Calculated properties

Within rev-vdW-DF2, RbKAgRhH6 (P3m1, no. 156) is found to have a volume per atom of 15.6 A^3/atom.
Within mBEEF, Ba2SbBr (R-3m, no. 166) is found to have a volume per atom of 43.8 A^3/atom.